DFT results

Ba3YWAs5 [P-1] by DFT (r2SCAN) → magnetization M 0.00 μ_B/atom
BiNbO4 [Cmc21] by DD-r2SCANH with spin-orbit coupling → difference between the lowest direct and fundamental band gaps (E_dir − E_g) in DD-r2SCANH 0.03 eV
VInO₃ [#13] by r2SCAN+U → calculated energy band gap 1.19 eV
MnNbSi [#62] by DFT (r2SCAN) → B_0 185 GPa